Calculations on Au6 Cu2 Ge1 [C2/m] with r2SCAN yield a worst-axis ρ0λ of 12.9 ×10⁻¹⁶ Ω m². With r2SCAN, we obtain for Ni1 V2 [Fmmm] a worst-axis ρ0λ of 10.1 ×10⁻¹⁶ Ω m². Calculations on Au3 Pt1 Sr3 [C2/m] with r2SCAN yield a worst-axis ρ0λ of 36.3 ×10⁻¹⁶ Ω m². With r2SCAN, we obtain for SrRuIrGe2 [I-4m2] a worst-axis ρ0λ of 23.3 ×10⁻¹⁶ Ω m².